Calculated properties

## Dy₂Ni₂Al [Immm]
r2SCAN meta-GGA results
R(450 nm): 54 %
R(550 nm): 55 %
R(633 nm): 55 %
R(650 nm): 56 %

## Ca₈RhAg₂ [C2/m]
r2SCAN meta-GGA results
R(450 nm): 55 %
R(550 nm): 63 %
R(633 nm): 67 %
R(650 nm): 68 %

## SrMgZn₂ [Pnma]
r2SCAN meta-GGA results
R(450 nm): 60 %
R(550 nm): 70 %
R(633 nm): 75 %
R(650 nm): 75 %

## BaPd₂As [I4₁/amd]
r2SCAN+rVV10 results
R(450 nm): 38 %
R(550 nm): 39 %
R(633 nm): 39 %
R(650 nm): 38 %

## ZrAgZnIn [Pmmm]
r2SCAN meta-GGA results
R(450 nm): 45 %
R(550 nm): 43 %
R(633 nm): 41 %
R(650 nm): 41 %

## Y2ScPdO [P4/mmm]
r2SCAN meta-GGA results
R(450 nm): 37 %
R(550 nm): 54 %
R(633 nm): 45 %
R(650 nm): 43 %

## La₂Rh₃Ge [R-3m]
r2SCAN meta-GGA results
R(450 nm): 49 %
R(550 nm): 53 %
R(633 nm): 55 %
R(650 nm): 56 %

## Ta₅RhPt₄ [P4/mmm]
r2SCAN meta-GGA results
R(450 nm): 56 %
R(550 nm): 60 %
R(633 nm): 61 %
R(650 nm): 61 %

## La₂Pd₄ZnSi₃ [P-4m2]
r2SCAN meta-GGA results
R(450 nm): 42 %
R(550 nm): 50 %
R(633 nm): 52 %
R(650 nm): 52 %

## GdCd₃ [P6₃/mmc]
r2SCAN meta-GGA results
R(450 nm): 52 %
R(550 nm): 60 %
R(633 nm): 59 %
R(650 nm): 59 %

## Y4C2TeS [P-6m2]
r2SCAN meta-GGA results
R(450 nm): 31 %
R(550 nm): 33 %
R(633 nm): 32 %
R(650 nm): 32 %

## Ni₂MnIrO₈ [Cmmm]
r2SCAN+U results
R(450 nm): 27 %
R(550 nm): 33 %
R(633 nm): 37 %
R(650 nm): 38 %